Calculated properties

Within DFT-PBE, monoclinic Mo₄SOSe₃Te₃ in Pm, no. 6 (remark: doubtful: it includes the strain energy of another functional's geometry) is found to have an E_mix (ref. Mo₄S₂Se₃Te₃ and Mo₄O₂Se₃Te₃, both Pm) of 0.076 meV atom⁻¹.